Computed values

- AlRu electrode on a-HfO₂: DFT (r2SCAN) (remark: a learned potential made the glass) work function of the parted electrode 4.18 eV, unrelaxed work of separation 2.47 J/m²
- Fe on amorphous HfO2: DFT (r2SCAN) (remark: a learned potential made the glass) work function of the parted electrode 4.03 eV, unrelaxed work of separation 2.40 J/m²
- V₃Al electrode on a-Al₂O₃: DFT (r2SCAN) (remark: a learned potential made the glass) work function of the parted electrode 4.02 eV, unrelaxed work of separation 1.79 J/m²
- Rh₃Al electrode on a-ZrO₂: DFT (r2SCAN) (remark: a learned potential made the glass) work function of the parted electrode 4.51 eV, unrelaxed work of separation 2.10 J/m²